{"compound": "wurtzite ZnO", "space_group": "P6_3mc, No. 186", "system": "substitutional N on the O site paired with a vacant O site (N_O–Va_O), charge +1, atom: Zn with 1 N at 1.86 Å and 2 O at 1.93 Å, 1.9 Å from the defect", "method": "r2SCAN", "ground-state q_Bader(Zn) [e]": 1.08, "change in Zn Bader charge relative to the perfect crystal [e]": -0.19}
{"compound": "clean surface of InGaZnO4 in the amorphous phase", "system": "Zn atom (bonded to 2 Cl, and to 2 O of the surface) of intact adsorbed ZnCl2, θ = 0.86 nm⁻²", "method": "r²SCAN on r²SCAN+rVV10 geometries", "remark": "one small patch, and a learned potential made the glass", "Bader atomic charge q(Zn) in the electronic ground state [e]": 1.23, "Zn Bader charge (core-hole state, incl. hole charge) [e]": 1.80, "Bader electrons gained by the adsorbate upon core-hole creation (overestimates the charge transfer)": 0.28}